formula & system & method & remark & result \\
\hline
MgSiO$_3$ (amorphous) & reaction Si-O + H2 → Si-H + H-O of one molecule with one Si-O bond, at one 1.62 Å bond picked for a low product, with the attacked Si bonded to 4 O, and the leaving O to 1 Si and 2 Mg at angles of 91° and 170° to the bond, with the molecule beside it, before it reacts & r2SCAN+rVV10 & a learned potential made the glass; other bonds change too & interatomic distance from the attacked Si center to the leaving-group O 1.64 Å; d(Si–H) between the attacked atom and the attacking atom from the molecule 3.63 Å; H(attacking)–H(transferred) distance 0.75 Å; distance between the leaving-group oxygen and the transferring hydrogen 2.16 Å \\
CaMgSi$_2$O$_6$ (amorphous) & reaction Si-O + NH3 → Si-NH2 + H-O of one molecule with one Si-O bond, at one 1.62 Å bond picked for a low transition state, with the attacked Si bonded to 4 O, and the leaving O to 1 Si, 2 Mg and 1 Ca at angles of 77°, 96° and 147° to the bond, at the transition state & r2SCAN+rVV10 & a learned potential made the glass; other bonds change too; the highest of 3 saddles; the attacked bond doesn't fully break & interatomic distance from the attacked Si center to the leaving-group O 1.71 Å; separation between the Si under attack and the incoming molecule's N 2.62 Å; internuclear distance r from the transferred H to the N of the attacking molecule 2.24 Å; distance between the leaving-group oxygen and the transferring hydrogen 1.02 Å \\
Si$_{40}$O$_{40}$N$_{18}$C$_{10}$H$_{14}$ model of amorphous SiOCN with 11 at.% hydrogen & reaction Si-O + CH3OH → Si-OCH3 + H-O of one molecule with one Si-O bond, reaction product at one 1.63 Å bond chosen for a low-energy saddle point, where the attacked Si had 4 O neighbours and the leaving O had 2 Si, its other bond lying at 144° to this one & r2SCAN+rVV10 & the glass is a bond-switching model & interatomic distance from the attacked Si center to the leaving-group O 3.05 Å; separation between the Si under attack and the incoming molecule's O 1.65 Å; internuclear distance r from the transferred H to the O of the attacking molecule 1.75 Å; distance between the leaving-group oxygen and the transferring hydrogen 0.98 Å \\